Calculated properties

PET-MAD-S 1.6 (machine-learned potential) predicts that HfPtZnCu (space group I-4m2) has a C44 of 60.94 GPa and a Poisson's ratio (Voigt–Reuss–Hill average) of 0.398.